DFT results

## orthorhombic perovskite YGaO₃
r2SCAN results
sulfidation energy with H₂S: -0.35 eV per H₂S